DFT results

At the LDA level, wurtzite Al0.67Sc0.33N with 50% Ga on the cation sublattice (stress-free, one Ga24Sc16Al8N48 SQS, most favourable unconstrained ferroelectric reversal path identified in a cell of 48 f.u.) (remark: not checked against measurements) shows a switching barrier of 78.6 meV per formula unit.
At the LDA level, wurtzite AlN with 8.33% Dy on the cation sublattice (stress-free, one Al44Dy4N48 SQS, most favourable unconstrained ferroelectric reversal path identified in a cell of 48 f.u.) (remark: not checked against measurements) shows a switching barrier of 75.0 meV per formula unit.
According to r2SCAN+rVV10, polar o-HfO2 co-doped on the cation sublattice with Ga (12.5%) and Nb (12.5%) (stress-free, one Hf24Ga4Nb4O64 SQS, most favourable unconstrained ferroelectric reversal path identified in a cell of 32 f.u.) (remark: not checked against measurements; the saddle is unconfirmed) has a switching barrier of 12.8 meV per formula unit.
According to LDA, ZrO2 (Pca2₁) (coherent (nucleation-free) switching through Pbcm, oxygen shifting across the cation planes, (111) film, +2% biaxial strain) (remark: not checked against measurements) has a switching barrier of 153.9 meV per formula unit and a spontaneous polarization (half the charge switched along c) of 69.4 μC/cm².
At the r2SCAN+rVV10 level, polar Pca2₁ ZrO2 containing Sc on 6.25% of cation sites together with compensating O-site vacancies on 1.56% of O sites ((111) thin film, in-plane biaxial strain 0%, one Zr30Sc2O63 quasirandom supercell, homogeneous ferroelectric switching with the path passing through the tetragonal polymorph) (remark: not checked against measurements) shows a switching barrier of 30.3 meV per formula unit, an energy of the reversed state relative to the start, with the dopants left in place of 4.3 meV per formula unit, a spontaneous polarization (half the charge switched along c) of 49.6 μC/cm² and a spontaneous polarization (normal to the film) of 28.8 μC/cm².
According to r²SCAN, La–Y co-doped polar o-phase Hf0.5Zr0.5O2 (Pca2_1) with La on 3.12% and Y on 3.12% of cation sites, compensated by vacancies on 1.56% of O sites (zero stress, single Hf15Zr15LaYO63 SQS, homogeneous polarization switching via the tetragonal phase) (remark: not checked against measurements) has a switching barrier of 54.8 meV per formula unit, an energy of the reversed state relative to the start, with the dopants left in place of 28.6 meV per formula unit and a spontaneous polarization (half the charge switched along c) of 46.3 μC/cm².
According to GGA-PBEsol, polar o-Hf0.5Zr0.5O2 co-doped on the cation sublattice with Lu (12.5%) and Nb (12.5%) (zero stress, one Hf12Zr12Lu4Nb4O64 SQS supercell, coherent switching, oxygen moving across the cation planes, Pbcm pathway) (remark: not checked against measurements) has a switching barrier of 137.3 meV per formula unit, an energy of the reversed state relative to the start, with the dopants left in place of 0.2 meV per formula unit and a spontaneous polarization (half the charge switched along c) of 66.4 μC/cm².
At the r²SCAN level, polar orthorhombic (Pca21) ZrO2 with Y on 6.25% of the cation sites, Ge on 3.12% of the cation sites and compensating vacancies on 1.56% of the O sites (stress-free, one quasi-random Zr29Y2GeO63 cell, uniform polarization reversal with the polar and spacer layers swapping roles) (remark: not checked against measurements) shows a switching barrier of 28.9 meV per formula unit, an energy of the reversed state relative to the start, with the dopants left in place of 22.2 meV per formula unit and a spontaneous polarization (half the charge switched along c) of 43.4 μC/cm².
According to r²SCAN, wurtzite-type AlN ((0001) layer under equibiaxial strain of -1%, domain-wall-free polarity inversion through the h-BN-like layered structure) (remark: not checked against measurements) has a switching barrier of 522.8 meV per formula unit.
At the r2SCAN+rVV10 level, polar Pca2₁ ZrO2 containing Ba on 3.12% of cation sites together with compensating O-site vacancies on 1.56% of O sites (biaxially strained (+1%) (001) film, single Zr31BaO63 SQS, coherent polarization reversal, O-crossing path through Pbcm (cation planes traversed)) (remark: not checked against measurements) shows a switching barrier of 131.1 meV per formula unit, an energy of the reversed state relative to the start, with the dopants left in place of -0.1 meV per formula unit and a spontaneous polarization (half the charge switched along c) of 65.0 μC/cm².
At the LDA level, polar Pca2₁ HfO2 containing Lu on 6.25% of cation sites together with compensating O-site vacancies on 1.56% of O sites (fully relaxed at zero stress, one Hf30Lu2O63 special quasirandom structure, uniform switching path that exchanges the polar and spacer layers) (remark: not checked against measurements; the band's highest image may be no saddle; another path to the same state is lower) shows a switching barrier of 141.2 meV per formula unit.
At the LDA level, polar Pca2₁ Hf0.5Zr0.5O2 containing Ca on 3.12% of cation sites together with compensating O-site vacancies on 1.56% of O sites (zero stress, one Zr16Hf15CaO63 SQS supercell, coherent switching, oxygen moving across the cation planes, Pbcm pathway) (remark: not checked against measurements) shows a switching barrier of 149.7 meV per formula unit, an energy of the reversed state relative to the start, with the dopants left in place of 0.6 meV per formula unit and a spontaneous polarization (half the charge switched along c) of 65.8 μC/cm².
At the LDA level, wurtzite AlN with 8.33% Gd on the cation sublattice ((0001) film, biaxial strain ε = +2%, one Al44Gd4N48 quasirandom cell, lowest-lying unconstrained +P to −P path found, 48 f.u.) (remark: not checked against measurements) shows a switching barrier of 67.8 meV per formula unit.
At the LDA level, wurtzite Al0.75Sc0.25N with La on 16.7% of the cation sites (stress-free, one quasi-random Al28Sc12La8N48 cell, lowest unconstrained path found for polarization reversal in 48 formula units) (remark: not checked against measurements; the path passes a structure below both polar states) shows a switching barrier of 28.2 meV per formula unit.
At the r²SCAN level, wurtzite Al0.83Sc0.17N with 8.33% Y on the cation sublattice (stress-free, one Al36Sc8Y4N48 SQS, most favourable unconstrained ferroelectric reversal path identified in a cell of 48 f.u.) (remark: not checked against measurements) shows a switching barrier of 59.5 meV per formula unit.
At the HSE06 on r2SCAN+rVV10 geometries level, ferroelectric orthorhombic (Pca2_1) Hf0.75Zr0.25O2 with 4.69% uncompensated oxygen vacancies (per O site) (zero stress, single Hf24Zr8O61 SQS, homogeneous polarization switching via the tetragonal phase) (remark: not checked against measurements) shows a switching barrier of 62.4 meV per formula unit.
According to r²SCAN, the ferroelectric orthorhombic phase of ZrO2 with 12.5% Ce on cation sites, the dopants in a cluster of adjacent sites (Zr28Ce4O64 simulation cell under stress-free conditions, homogeneous 180° switching through the Pbcm structure with oxygen crossing the metal-atom planes) (remark: not checked against measurements) has a switching barrier of 144.8 meV per formula unit, an energy of the reversed state relative to the start, with the dopants left in place of 0.0 meV per formula unit and a spontaneous polarization (half the charge switched along c) of 72.5 μC/cm².
At the r2SCAN+rVV10 level, Al–Ce co-doped polar o-phase Hf0.5Zr0.5O2 (Pca2_1) with Al on 6.25% and Ce on 3.12% of cation sites, compensated by vacancies on 1.56% of O sites (stress-free, one Zr15Hf14Al2CeO63 SQS, most favourable unconstrained ferroelectric reversal path identified in a cell of 32 f.u.) (remark: not checked against measurements) shows a switching barrier of 26.6 meV per formula unit.
At the HSE06 on r2SCAN+rVV10 geometries level, wurtzite AlN with In on 25% of the cation sites, with the dopants filling adjacent basal planes in turn (stress-free, Al36In12N48 cell, uniform polarization reversal through the layered hexagonal structure) (remark: not checked against measurements) shows a switching barrier of 377.3 meV per formula unit.
At the HSE06 on r2SCAN+rVV10 geometries level, wurtzite Al0.83Sc0.17N with 12.5% Lu on the cation sublattice (stress-free, one Al34Sc8Lu6N48 SQS, most favourable unconstrained ferroelectric reversal path identified in a cell of 48 f.u.) (remark: not checked against measurements) shows a switching barrier of 52.2 meV per formula unit.
At the r2SCAN+rVV10 level, polar orthorhombic (Pca21) HfO2 with Zr on 75% of the cation sites, with the dopants filling adjacent cation planes in turn, normal to the polar phase's a axis (stress-free, Zr24Hf8O64 cell, lowest unconstrained path found for polarization reversal in 32 formula units) (remark: not checked against measurements) shows a switching barrier of 50.5 meV per formula unit.
According to r²SCAN, polar orthorhombic (Pca21) Hf0.5Zr0.5O2 with Gd on 6.25% of the cation sites and compensating vacancies on 1.56% of the O sites ((111) film at +1% biaxial strain, one quasi-random Hf15Zr15Gd2O63 cell, uniform polarization reversal through the tetragonal structure) (remark: not checked against measurements; the tetragonal structure is distorted) has a switching barrier of 52.7 meV per formula unit, an energy of the reversed state relative to the start, with the dopants left in place of 18.1 meV per formula unit and a spontaneous polarization (half the charge switched along c) of 44.5 μC/cm².
At the r²SCAN level, wurtzite Al0.75Sc0.25N with 16.7% Y on the cation sublattice ((0001) film, biaxial strain ε = -3%, one Al28Sc12Y8N48 quasirandom cell, lowest-lying unconstrained +P to −P path found, 48 f.u.) (remark: not checked against measurements) shows a switching barrier of 48.4 meV per formula unit.
At the r2SCAN+rVV10 level, wurtzite Al0.75Sc0.25N with 8.33% Ga on the cation sublattice ((0001) film, biaxial strain ε = 0%, one Al32Sc12Ga4N48 quasirandom cell, lowest-lying unconstrained +P to −P path found, 48 f.u.) (remark: not checked against measurements) shows a switching barrier of 76.9 meV per formula unit.
At the r²SCAN level, polar o-HfO2 co-doped on the cation sublattice with In (6.25%) and Nb (6.25%) (fully relaxed at zero stress, one Hf28In2Nb2O64 special quasirandom structure, uniform switching path that exchanges the polar and spacer layers) (remark: not checked against measurements) shows a switching barrier of 51.9 meV per formula unit, an energy of the reversed state relative to the start, with the dopants left in place of 1.3 meV per formula unit and a spontaneous polarization (half the charge switched along c) of 51.9 μC/cm².
At the r²SCAN level, polar o-HfO2 co-doped on the cation sublattice with Sc (12.5%) and Nb (12.5%) (stress-free, one Hf24Sc4Nb4O64 SQS, most favourable unconstrained ferroelectric reversal path identified in a cell of 32 f.u.) (remark: not checked against measurements) shows a switching barrier of 55.7 meV per formula unit.
At the HSE06 on r2SCAN+rVV10 geometries level, polar Pca2₁ HfO2 containing Sc on 6.25% of cation sites together with compensating O-site vacancies on 1.56% of O sites (zero stress, single Hf30Sc2O63 SQS, homogeneous polarization switching via the tetragonal phase) (remark: not checked against measurements) shows a switching barrier of 62.7 meV per formula unit.
At the r²SCAN level, wurtzite-structure GaN containing 4.17 at.% zinc and 4.17 at.% hafnium relative to total cations (stress-free, one Ga44Zn2Hf2N48 SQS, most favourable unconstrained ferroelectric reversal path identified in a cell of 48 f.u.) (remark: not checked against measurements) shows a switching barrier of 110.1 meV per formula unit.
According to r²SCAN, polar o-HfO2 co-doped on the cation sublattice with Al (6.25%) and Nb (6.25%) (zero stress, one Hf28Al2Nb2O64 SQS supercell, coherent switching, oxygen moving across the cation planes, Pbcm pathway) (remark: not checked against measurements) has a switching barrier of 168.8 meV per formula unit, an energy of the reversed state relative to the start, with the dopants left in place of 2.4 meV per formula unit and a spontaneous polarization (half the charge switched along c) of 76.8 μC/cm².
At the LDA level, wurtzite Al0.67Sc0.33N with Y on 12.5% of the cation sites (stress-free, one quasi-random Al26Sc16Y6N48 cell, uniform polarization reversal through the layered hexagonal structure) (remark: not checked against measurements) shows a switching barrier of 54.9 meV per formula unit and an energy of the reversed state relative to the start, with the dopants left in place of 8.0 meV per formula unit.
At the r2SCAN+rVV10 level, polar Pca2₁ Hf0.5Zr0.5O2 containing La on 6.25% of cation sites together with compensating O-site vacancies on 1.56% of O sites ((001) thin film, in-plane biaxial strain +1%, one Hf15Zr15La2O63 quasirandom supercell, homogeneous ferroelectric switching with the path passing through the tetragonal polymorph) (remark: not checked against measurements; the tetragonal structure is no minimum here, so the path may pass by others) shows a switching barrier of 62.0 meV per formula unit, an energy of the reversed state relative to the start, with the dopants left in place of 40.2 meV per formula unit and a spontaneous polarization (half the charge switched along c) of 43.5 μC/cm².
According to RPA@r2SCAN on r2SCAN+rVV10 geometries, wurtzite ZnO ((0001) film at -1% biaxial strain, uniform polarization reversal through the layered hexagonal structure) (remark: not checked against measurements) has a switching barrier of 342.1 meV per formula unit.